Simulation summary

With r2SCAN meta-GGA, we obtain for Cd$_{2}$Sb$_{2}$O$_{7}$ (C2/m) an incompressibility of 89 GPa.
With DFT (PBEsol), we obtain for AuInTe$_{4}$ (C2/m) ((001)-plane biaxial strain: +3%, cell clamped out of plane) a lowest optical phonon frequency at Γ (imaginary shown as negative) of -61.40 1/cm.